{"compound": "Ta2Pd9Sn", "space_group": "P4/mmm", "method": "r2SCAN", "imaginary part of the dielectric constant due to interband transitions at 0.5 eV": 55, "imaginary part of the dielectric constant due to interband transitions at 0.75 eV": 28, "imaginary part of the dielectric constant due to interband transitions at 1 eV": 32, "imaginary part of the dielectric constant due to interband transitions at 1.25 eV": 29, "imaginary part of the dielectric constant due to interband transitions at 1.5 eV": 33, "imaginary part of the dielectric constant due to interband transitions at 2 eV": 38}
{"compound": "BaCa2Pt9", "space_group": "R-3m", "method": "r2SCAN", "imaginary part of the dielectric constant due to interband transitions at 0.5 eV": 59, "imaginary part of the dielectric constant due to interband transitions at 0.75 eV": 54, "imaginary part of the dielectric constant due to interband transitions at 1 eV": 45, "imaginary part of the dielectric constant due to interband transitions at 1.25 eV": 42, "imaginary part of the dielectric constant due to interband transitions at 1.5 eV": 33, "imaginary part of the dielectric constant due to interband transitions at 2 eV": 26}
{"compound": "BaPdZnSn2", "space_group": "P4/nmm", "method": "r2SCAN", "imaginary part of the dielectric constant due to interband transitions at 0.5 eV": 54, "imaginary part of the dielectric constant due to interband transitions at 0.75 eV": 37, "imaginary part of the dielectric constant due to interband transitions at 1 eV": 29, "imaginary part of the dielectric constant due to interband transitions at 1.25 eV": 19, "imaginary part of the dielectric constant due to interband transitions at 1.5 eV": 15, "imaginary part of the dielectric constant due to interband transitions at 2 eV": 10}
{"compound": "RhAuGa4", "space_group": "Imma", "method": "r2SCAN", "imaginary part of the dielectric constant due to interband transitions at 3 eV": 14, "imaginary part of the dielectric constant due to interband transitions at 5 eV": 4.9}
{"compound": "TiVCP", "space_group": "P63mc", "method": "r2SCAN", "imaginary part of the dielectric constant due to interband transitions at 3 eV": 15, "imaginary part of the dielectric constant due to interband transitions at 5 eV": 12}
{"compound": "Nb6Ru5Cu", "space_group": "Immm", "method": "r2SCAN", "imaginary part of the dielectric constant due to interband transitions at 0.5 eV": 143, "imaginary part of the dielectric constant due to interband transitions at 0.75 eV": 61, "imaginary part of the dielectric constant due to interband transitions at 1 eV": 38, "imaginary part of the dielectric constant due to interband transitions at 1.25 eV": 33, "imaginary part of the dielectric constant due to interband transitions at 1.5 eV": 32, "imaginary part of the dielectric constant due to interband transitions at 2 eV": 30}
{"compound": "ordered HgTe0.5S0.5", "space_group": "R3m", "method": "r2SCAN+rVV10", "imaginary part of the dielectric constant due to interband transitions at 3 eV": 6.4, "imaginary part of the dielectric constant due to interband transitions at 5 eV": 9.8}
{"compound": "Pd15InBi4", "space_group": "P4/mmm", "method": "r2SCAN", "imaginary part of the dielectric constant due to interband transitions at 0.5 eV": 37, "imaginary part of the dielectric constant due to interband transitions at 0.75 eV": 29, "imaginary part of the dielectric constant due to interband transitions at 1 eV": 38, "imaginary part of the dielectric constant due to interband transitions at 1.25 eV": 34, "imaginary part of the dielectric constant due to interband transitions at 1.5 eV": 36, "imaginary part of the dielectric constant due to interband transitions at 2 eV": 35}
{"compound": "ordered Zr1.5Ti0.5In", "space_group": "Cmmm", "method": "r2SCAN", "imaginary part of the dielectric constant due to interband transitions at 0.5 eV": 85, "imaginary part of the dielectric constant due to interband transitions at 0.75 eV": 46, "imaginary part of the dielectric constant due to interband transitions at 1 eV": 35, "imaginary part of the dielectric constant due to interband transitions at 1.25 eV": 36, "imaginary part of the dielectric constant due to interband transitions at 1.5 eV": 33, "imaginary part of the dielectric constant due to interband transitions at 2 eV": 23}
{"compound": "Sc2HfZrO", "space_group": "P4/mmm", "method": "r2SCAN", "imaginary part of the dielectric constant due to interband transitions at 3 eV": 12, "imaginary part of the dielectric constant due to interband transitions at 5 eV": 6.7}
{"compound": "IrPdZnGa", "space_group": "F-43m", "method": "r2SCAN", "imaginary part of the dielectric constant due to interband transitions at 3 eV": 9.6, "imaginary part of the dielectric constant due to interband transitions at 5 eV": 5.5}
{"compound": "Zr6CuSe2", "space_group": "P-62m", "method": "r2SCAN", "imaginary part of the dielectric constant due to interband transitions at 3 eV": 15, "imaginary part of the dielectric constant due to interband transitions at 5 eV": 8.7}